Simulation summary

Fm-3m Au(110) on Im-3m Cr(110), fit 3
functional: r2SCAN+rVV10
interface separation energy: 3.39 J/m^2
shortest film–substrate distance: 2.63 Å
contact potential difference Φ(Au) − Φ(Cr): 0.215 eV

β-MoTe2 (001)/hexagonal K3Sb (10-10) junction, coincidence cell 2
functional: r2SCAN+rVV10
shortest film–substrate distance: 3.34 Å
interface dipole potential: 2.57 eV

monoclinic Ni3Sn4 (001)/rhombohedral In6WO12 (11-20) interface
functional: r2SCAN+rVV10 with HSE06 band edges
remark: this method failed a lab check: a barrier's change between two metals on one substrate
barrier height ΦBn: 0.670 eV
barrier height ΦBp: 3.05 eV

orthorhombic Ni3B (010)/antifluorite Na2Te (111) junction
functional: r2SCAN+rVV10
remark: this method failed a lab check: work of separation
interface separation energy: 1.52 J/m^2